First-principles data

- SnSSe in Cm, under biaxial strain of +1.2% in the (100) plane: PBE+D3(BJ) length of lattice vector a 13.46 Å, unit-cell parameter b 3.804 Å, c-axis length 8.860 Å, calculated density 5.204 g/cm³, mean nearest-neighbor separation 2.627 Å, shortest Sn–neighbor distance in the first coordination shell 2.571 Å
- CaMg$_2$PBi in P3m1, under biaxial strain of +1.2% in the (11$\bar{2}$0) plane: DFT-PBE (remark: doubtful) electron effective mass m* 0.37 m0